Computed values

transition-state theory on r²SCAN-D4//PBE0-D3(BJ) run on gas-phase reaction Sn(iPr)(NMe2)3 + HF → Sn(iPr)F(NMe2)2 + HNMe2 (remark: not checked against measurements; the reactants first form a complex; the barrier from the reactants' complex may be much higher; at the collision or kT/h limit) finished: log10(k_obs/s⁻¹) under pseudo-first-order conditions, 100 Pa co-reactant, 400 °C = 6.9
transition-state theory on r²SCAN-D4//PBE0-D3(BJ) run on the gas-phase reaction NiCl2 + NH3 → NiCl(NH2) + HCl (remark: not checked against measurements; the saddle lies below the separated products; the barrier from the reactants' complex may be much higher) finished: log10(k_obs/s⁻¹) under pseudo-first-order conditions, 100 Pa co-reactant, 200 °C = -3.2, log10(k_obs/s⁻¹) under pseudo-first-order conditions, 100 Pa co-reactant, 300 °C = -1.8, log10(k_obs/s⁻¹) under pseudo-first-order conditions, 100 Pa co-reactant, 400 °C = -0.8
transition-state theory on ωB97M-V//PBE0-D3(BJ) run on gas-phase reaction SiPh(OMe)3 + HF → SiPhF(OMe)2 + MeOH (remark: not checked against measurements; the barrier from the reactants' complex may be much higher) finished: log10(k_obs/s⁻¹) under pseudo-first-order conditions, 100 Pa co-reactant, 200 °C = -3.7, log10(k_obs/s⁻¹) under pseudo-first-order conditions, 100 Pa co-reactant, 300 °C = -2.7, log10(k_obs/s⁻¹) under pseudo-first-order conditions, 100 Pa co-reactant, 400 °C = -2.0
transition-state theory on ωB97M(2)//PBE0-D3(BJ) run on gas-phase reaction B(OMe)3 + H2S → B(OMe)2(SH) + MeOH (remark: not checked against measurements; the barrier from the reactants' complex may be much higher) finished: log10(k_obs/s⁻¹) under pseudo-first-order conditions, 100 Pa co-reactant, 200 °C = -11.2, log10(k_obs/s⁻¹) under pseudo-first-order conditions, 100 Pa co-reactant, 300 °C = -8.8, log10(k_obs/s⁻¹) under pseudo-first-order conditions, 100 Pa co-reactant, 400 °C = -7.0
transition-state theory on ωB97M(2)//PBE0-D3(BJ) run on gas-phase reaction GeBr4 + NH3 → GeBr3(NH2) + HBr (remark: not checked against measurements; the barrier from the reactants' complex may be much higher) finished: log10(k_obs/s⁻¹) under pseudo-first-order conditions, 100 Pa co-reactant, 200 °C = -5.0, log10(k_obs/s⁻¹) under pseudo-first-order conditions, 100 Pa co-reactant, 300 °C = -3.7, log10(k_obs/s⁻¹) under pseudo-first-order conditions, 100 Pa co-reactant, 400 °C = -2.7
transition-state theory on PBE0-D3(BJ) run on gas-phase reaction SnCl4 + H2S → SnCl3(SH) + HCl (remark: not checked against measurements; the barrier from the reactants' complex may be much higher) finished: log10(k_obs/s⁻¹) under pseudo-first-order conditions, 100 Pa co-reactant, 200 °C = -3.2, log10(k_obs/s⁻¹) under pseudo-first-order conditions, 100 Pa co-reactant, 300 °C = -2.1, log10(k_obs/s⁻¹) under pseudo-first-order conditions, 100 Pa co-reactant, 400 °C = -1.3
transition-state theory on PBE0-D3(BJ) run on gas-phase reaction Ni(MeCp)2 + NH3 → Ni(MeCp)(NH2) + MeCpH (remark: not checked against measurements; the barrier from the reactants' complex may be much higher) finished: log10(k_obs/s⁻¹) under pseudo-first-order conditions, 100 Pa co-reactant, 200 °C = -11.3, log10(k_obs/s⁻¹) under pseudo-first-order conditions, 100 Pa co-reactant, 300 °C = -8.9, log10(k_obs/s⁻¹) under pseudo-first-order conditions, 100 Pa co-reactant, 400 °C = -7.3
transition-state theory on CCSD(T)//PBE0-D3(BJ) run on gas-phase reaction Se(NEtMe)2 + H2O → Se(NEtMe)(OH) + HNEtMe (remark: not checked against measurements; the barrier from the reactants' complex may be much higher) finished: log10(k_obs/s⁻¹) under pseudo-first-order conditions, 100 Pa co-reactant, 200 °C = -12.1, log10(k_obs/s⁻¹) under pseudo-first-order conditions, 100 Pa co-reactant, 300 °C = -9.6, log10(k_obs/s⁻¹) under pseudo-first-order conditions, 100 Pa co-reactant, 400 °C = -7.9
transition-state theory on ωB97M(2)//PBE0-D3(BJ) run on the gas-phase reaction Zr(NEt2)4 + H2O → Zr(NEt2)3(OH) + HNEt2 (remark: not checked against measurements; the reactants first form a complex; the barrier from the reactants' complex may be much higher) finished: log10(k_obs/s⁻¹) under pseudo-first-order conditions, 100 Pa co-reactant, 200 °C = 2.7, log10(k_obs/s⁻¹) under pseudo-first-order conditions, 100 Pa co-reactant, 300 °C = 2.5, log10(k_obs/s⁻¹) under pseudo-first-order conditions, 100 Pa co-reactant, 400 °C = 2.4
transition-state theory on ωB97M-V//PBE0-D3(BJ) run on the gas-phase reaction Y(iPr-fmd)3 + NH3 → Y(NH2)(iPr-fmd)2 + HiPr-fmd, iPr-fmd: N,N'-diisopropylformamidinato (remark: not checked against measurements; the saddle lies below the separated products; the barrier from the reactants' complex may be much higher) finished: log10(k_obs/s⁻¹) under pseudo-first-order conditions, 100 Pa co-reactant, 200 °C = -2.4, log10(k_obs/s⁻¹) under pseudo-first-order conditions, 100 Pa co-reactant, 300 °C = 0.1, log10(k_obs/s⁻¹) under pseudo-first-order conditions, 100 Pa co-reactant, 400 °C = 1.9
transition-state theory on PBE0-D3(BJ) run on gas-phase reaction SiMe2(NMe2)2 + HF → SiMe2F(NMe2) + HNMe2 (remark: not checked against measurements; the barrier from the reactants' complex may be much higher) finished: log10(k_obs/s⁻¹) under pseudo-first-order conditions, 100 Pa co-reactant, 200 °C = 0.7, log10(k_obs/s⁻¹) under pseudo-first-order conditions, 100 Pa co-reactant, 300 °C = 0.9, log10(k_obs/s⁻¹) under pseudo-first-order conditions, 100 Pa co-reactant, 400 °C = 1.1
transition-state theory on r²SCAN-D4//PBE0-D3(BJ) run on gas-phase reaction SiH(NMe2)3 + H2O → SiH(NMe2)2(OH) + HNMe2 (remark: not checked against measurements; the barrier from the reactants' complex may be much higher) finished: log10(k_obs/s⁻¹) under pseudo-first-order conditions, 100 Pa co-reactant, 200 °C = -4.5, log10(k_obs/s⁻¹) under pseudo-first-order conditions, 100 Pa co-reactant, 300 °C = -3.4, log10(k_obs/s⁻¹) under pseudo-first-order conditions, 100 Pa co-reactant, 400 °C = -2.6
transition-state theory on CCSD(T)//PBE0-D3(BJ) run on gas-phase reaction Si3H8 + NH3 → SiH(SiH3)2(NH2) + H2 (remark: not checked against measurements; the barrier from the reactants' complex may be much higher) finished: log10(k_obs/s⁻¹) under pseudo-first-order conditions, 100 Pa co-reactant, 200 °C = -16.1, log10(k_obs/s⁻¹) under pseudo-first-order conditions, 100 Pa co-reactant, 300 °C = -12.8, log10(k_obs/s⁻¹) under pseudo-first-order conditions, 100 Pa co-reactant, 400 °C = -10.5
transition-state theory on CCSD(T)//PBE0-D3(BJ) run on gas-phase reaction MoBr5 + SiH4 → MoHBr4 + SiH3Br (remark: not checked against measurements) finished: log10(k_obs/s⁻¹) under pseudo-first-order conditions, 100 Pa co-reactant, 200 °C = -3.5, log10(k_obs/s⁻¹) under pseudo-first-order conditions, 100 Pa co-reactant, 300 °C = -2.5, log10(k_obs/s⁻¹) under pseudo-first-order conditions, 100 Pa co-reactant, 400 °C = -1.8
transition-state theory on CCSD(T)//PBE0-D3(BJ) run on the gas-phase reaction SiMe3(NEt2) + NH3 → SiMe2(NH2)(NEt2) + CH4 (remark: not checked against measurements; the barrier from the reactants' complex may be much higher) finished: log10(k_obs/s⁻¹) under pseudo-first-order conditions, 100 Pa co-reactant, 200 °C = -22.6, log10(k_obs/s⁻¹) under pseudo-first-order conditions, 100 Pa co-reactant, 300 °C = -18.3, log10(k_obs/s⁻¹) under pseudo-first-order conditions, 100 Pa co-reactant, 400 °C = -15.3
transition-state theory on CCSD(T)//PBE0-D3(BJ) run on gas-phase reaction P(NMe2)3 + NH3 → P(NH2)(NMe2)2 + HNMe2 (remark: not checked against measurements; the barrier from the reactants' complex may be much higher) finished: log10(k_obs/s⁻¹) under pseudo-first-order conditions, 100 Pa co-reactant, 200 °C = -19.1, log10(k_obs/s⁻¹) under pseudo-first-order conditions, 100 Pa co-reactant, 300 °C = -15.4, log10(k_obs/s⁻¹) under pseudo-first-order conditions, 100 Pa co-reactant, 400 °C = -12.8
transition-state theory on ωB97M(2)//PBE0-D3(BJ) run on the gas-phase reaction TiMe4 + H2S → TiMe3(SH) + CH4 (remark: not checked against measurements; the barrier from the reactants' complex may be much higher) finished: log10(k_obs/s⁻¹) under pseudo-first-order conditions, 100 Pa co-reactant, 200 °C = -1.9, log10(k_obs/s⁻¹) under pseudo-first-order conditions, 100 Pa co-reactant, 300 °C = -1.0, log10(k_obs/s⁻¹) under pseudo-first-order conditions, 100 Pa co-reactant, 400 °C = -0.3
transition-state theory on ωB97M(2)//PBE0-D3(BJ) run on gas-phase reaction Si5H12 + NH3 → Si(SiH3)3(NH2) + SiH4 (remark: not checked against measurements; the barrier from the reactants' complex may be much higher) finished: log10(k_obs/s⁻¹) under pseudo-first-order conditions, 100 Pa co-reactant, 200 °C = -15.8, log10(k_obs/s⁻¹) under pseudo-first-order conditions, 100 Pa co-reactant, 300 °C = -12.3, log10(k_obs/s⁻¹) under pseudo-first-order conditions, 100 Pa co-reactant, 400 °C = -9.9
transition-state theory on PBE0-D3(BJ) run on gas-phase reaction InH3 + HF → InH2F + H2 (remark: not checked against measurements; the barrier from the reactants' complex may be much higher) finished: log10(k_obs/s⁻¹) under pseudo-first-order conditions, 100 Pa co-reactant, 200 °C = 3.0, log10(k_obs/s⁻¹) under pseudo-first-order conditions, 100 Pa co-reactant, 300 °C = 3.1, log10(k_obs/s⁻¹) under pseudo-first-order conditions, 100 Pa co-reactant, 400 °C = 3.3
transition-state theory on PBE0-D3(BJ) run on gas-phase reaction B(NEtMe)3 + H2S → B(NEtMe)2(SH) + HNEtMe (remark: not checked against measurements; the barrier from the reactants' complex may be much higher) finished: log10(k_obs/s⁻¹) under pseudo-first-order conditions, 100 Pa co-reactant, 200 °C = -5.7, log10(k_obs/s⁻¹) under pseudo-first-order conditions, 100 Pa co-reactant, 300 °C = -4.4, log10(k_obs/s⁻¹) under pseudo-first-order conditions, 100 Pa co-reactant, 400 °C = -3.4
transition-state theory on PBE0-D3(BJ) run on the gas-phase reaction TiEt4 + H2S → TiEt3(SH) + C2H6 (remark: not checked against measurements; the barrier from the reactants' complex may be much higher) finished: log10(k_obs/s⁻¹) under pseudo-first-order conditions, 100 Pa co-reactant, 200 °C = -0.8, log10(k_obs/s⁻¹) under pseudo-first-order conditions, 100 Pa co-reactant, 300 °C = -0.4, log10(k_obs/s⁻¹) under pseudo-first-order conditions, 100 Pa co-reactant, 400 °C = -0.1
transition-state theory on r²SCAN-D4//ωB97M-V run on gas-phase reaction ZnI2 + H2O → ZnI(OH) + HI (remark: not checked against measurements; the saddle lies below the separated products; the barrier from the reactants' complex may be much higher) finished: log10(k_obs/s⁻¹) under pseudo-first-order conditions, 100 Pa co-reactant, 200 °C = -4.3, log10(k_obs/s⁻¹) under pseudo-first-order conditions, 100 Pa co-reactant, 300 °C = -2.8, log10(k_obs/s⁻¹) under pseudo-first-order conditions, 100 Pa co-reactant, 400 °C = -1.7
transition-state theory on CCSD(T)//PBE0-D3(BJ) run on gas-phase reaction HfCp2Cl2 + H2O → HfCp2Cl(OH) + HCl (remark: not checked against measurements; the saddle lies below the separated products; the barrier from the reactants' complex may be much higher) finished: log10(k_obs/s⁻¹) under pseudo-first-order conditions, 100 Pa co-reactant, 200 °C = -1.8, log10(k_obs/s⁻¹) under pseudo-first-order conditions, 100 Pa co-reactant, 300 °C = -1.1, log10(k_obs/s⁻¹) under pseudo-first-order conditions, 100 Pa co-reactant, 400 °C = -0.6
transition-state theory on r²SCAN-D4//PBE0-D3(BJ) run on gas-phase reaction Nb(NMe2)5 + NH3 → Nb(NH2)(NMe2)4 + HNMe2 (remark: not checked against measurements; the barrier from the reactants' complex may be much higher) finished: log10(k_obs/s⁻¹) under pseudo-first-order conditions, 100 Pa co-reactant, 200 °C = -1.3, log10(k_obs/s⁻¹) under pseudo-first-order conditions, 100 Pa co-reactant, 300 °C = -0.8, log10(k_obs/s⁻¹) under pseudo-first-order conditions, 100 Pa co-reactant, 400 °C = -0.4
transition-state theory on PBE0-D3(BJ)//ωB97M-V run on the gas-phase reaction AlHMe2 + HF → AlMe2F + H2 (remark: not checked against measurements; the reactants first form a complex; the barrier from the reactants' complex may be much higher; at the collision or kT/h limit) finished: log10(k_obs/s⁻¹) under pseudo-first-order conditions, 100 Pa co-reactant, 200 °C = 7.0
transition-state theory on r²SCAN-D4//PBE0-D3(BJ) run on gas-phase reaction SnF4 + H2S → SnF3(SH) + HF (remark: not checked against measurements; the barrier from the reactants' complex may be much higher) finished: log10(k_obs/s⁻¹) under pseudo-first-order conditions, 100 Pa co-reactant, 200 °C = 4.0, log10(k_obs/s⁻¹) under pseudo-first-order conditions, 100 Pa co-reactant, 300 °C = 3.8, log10(k_obs/s⁻¹) under pseudo-first-order conditions, 100 Pa co-reactant, 400 °C = 3.7
transition-state theory on ωB97M-V//PBE0-D3(BJ) run on gas-phase reaction AlH3(NMe3) + NH3 → AlH2(NH2)(NMe3) + H2 (remark: not checked against measurements; the barrier from the reactants' complex may be much higher) finished: log10(k_obs/s⁻¹) under pseudo-first-order conditions, 100 Pa co-reactant, 200 °C = -5.4, log10(k_obs/s⁻¹) under pseudo-first-order conditions, 100 Pa co-reactant, 300 °C = -4.0, log10(k_obs/s⁻¹) under pseudo-first-order conditions, 100 Pa co-reactant, 400 °C = -2.9
transition-state theory on CCSD(T)//PBE0-D3(BJ) run on gas-phase reaction WCl6 + H2O → WCl5(OH) + HCl (remark: not checked against measurements; the barrier from the reactants' complex may be much higher) finished: log10(k_obs/s⁻¹) under pseudo-first-order conditions, 100 Pa co-reactant, 200 °C = -6.6, log10(k_obs/s⁻¹) under pseudo-first-order conditions, 100 Pa co-reactant, 300 °C = -4.9, log10(k_obs/s⁻¹) under pseudo-first-order conditions, 100 Pa co-reactant, 400 °C = -3.6
transition-state theory on CCSD(T)//PBE0-D3(BJ) run on the gas-phase reaction MoOBr3 + SiH4 → Mo(O)HBr2 + SiH3Br (remark: not checked against measurements) finished: log10(k_obs/s⁻¹) under pseudo-first-order conditions, 100 Pa co-reactant, 200 °C = -3.9, log10(k_obs/s⁻¹) under pseudo-first-order conditions, 100 Pa co-reactant, 300 °C = -2.8, log10(k_obs/s⁻¹) under pseudo-first-order conditions, 100 Pa co-reactant, 400 °C = -2.1
transition-state theory on r²SCAN-D4//PBE0-D3(BJ) run on gas-phase reaction SiHMe(OEt)2 + HF → SiHMeF(OEt) + EtOH (remark: not checked against measurements; the barrier from the reactants' complex may be much higher) finished: log10(k_obs/s⁻¹) under pseudo-first-order conditions, 100 Pa co-reactant, 200 °C = -2.1, log10(k_obs/s⁻¹) under pseudo-first-order conditions, 100 Pa co-reactant, 300 °C = -1.4, log10(k_obs/s⁻¹) under pseudo-first-order conditions, 100 Pa co-reactant, 400 °C = -0.9
transition-state theory on r²SCAN-D4//PBE0-D3(BJ) run on gas-phase reaction SiH3(NEt2) + HF → SiH2F(NEt2) + H2 (remark: not checked against measurements; the barrier from the reactants' complex may be much higher) finished: log10(k_obs/s⁻¹) under pseudo-first-order conditions, 100 Pa co-reactant, 200 °C = -6.5, log10(k_obs/s⁻¹) under pseudo-first-order conditions, 100 Pa co-reactant, 300 °C = -5.0, log10(k_obs/s⁻¹) under pseudo-first-order conditions, 100 Pa co-reactant, 400 °C = -3.9
transition-state theory on r²SCAN-D4//PBE0-D3(BJ) run on the gas-phase reaction Ru(EtCp)Et(CO)2 + NH3 → Ru(EtCp)(NH2)(CO)2 + C2H6 (remark: not checked against measurements; the barrier from the reactants' complex may be much higher) finished: log10(k_obs/s⁻¹) under pseudo-first-order conditions, 100 Pa co-reactant, 200 °C = -20.0, log10(k_obs/s⁻¹) under pseudo-first-order conditions, 100 Pa co-reactant, 300 °C = -16.0, log10(k_obs/s⁻¹) under pseudo-first-order conditions, 100 Pa co-reactant, 400 °C = -13.2